First-principles data

With optB88-vdW//rev-vdW-DF2, we obtain for the reaction Al(EtCp)I* → Al(EtCp)* + I* on Al-terminated NiAl(100) (remark: the same calculation in rev-vdW-DF2 missed its lab check; an adsorbate's ring lies on the surface, and has nearly left its metal; close to its periodic image, so may depend on the cell's size) an E<sub>TS</sub> − E<sub>IS</sub>, with the adsorbed reactant as initial state of 0.18 eV.
Calculations on the reaction Ir(C2H4)2(Cp)* → Ir(C2H4)2* + (Cp)* on Ir(211) with RPBE//rev-vdW-DF2 (remark: an adsorbate's ring lies on the surface, and has nearly left its metal; the saddle has no imaginary mode on a rigid slab; it probably has a faster way to split) yield an E<sub>TS</sub> − E<sub>IS</sub>, with the adsorbed reactant as initial state of 0.02 eV.
Calculations on the dissociation of adsorbed CH<sub>3</sub>CH<sub>2</sub>CH<sub>2</sub>CH<sub>3</sub> into adsorbed CH<sub>3</sub>CH<sub>2</sub>CH<sub>2</sub>CH<sub>2</sub> and H on the Co/Si-terminated CoSi<sub>2</sub>(110) surface with rev-vdW-DF2 (remark: this method missed its lab check) yield an E<sub>TS</sub> − E<sub>IS</sub>, with the adsorbed reactant as initial state of 1.00 eV and a transition-state energy referenced to the vapor-phase reactant of 0.55 eV.
With rev-vdW-DF2, we obtain for the decomposition of surface-bound (CH<sub>3</sub>)<sub>3</sub>CNH<sub>2</sub> to surface-bound CH<sub>3</sub>C(CH<sub>2</sub>)(CH<sub>3</sub>)NH<sub>2</sub> and H on Mo(110) with 2.9 coadsorbed (CH<sub>3</sub>)<sub>3</sub>CN per nm² (slab area 1.75 × 10⁻¹⁴ cm² per cell) (remark: this method missed its lab check on clean surfaces' barriers) an E<sub>TS</sub> − E<sub>IS</sub>, with the adsorbed reactant as initial state of 0.79 eV and a transition-state energy referenced to the vapor-phase reactant of 0.37 eV.